monoclinic HfO$_2$, tellurium substituting for oxygen (Te$_{\mathrm{O}}$), O site with Hf coordination number 4 and average bond distance 2.20 Å, supercell moment 0 μB for charge +4, 1 μB for charge +3
functional: HISS
remark: it has rearranged away from the named sites; one charge is never the lowest (negative U); an unsure charge correction; the host also self-traps holes; such values missed their lab check
emission width at 0 K (hole capture at charge +3): 0.57 eV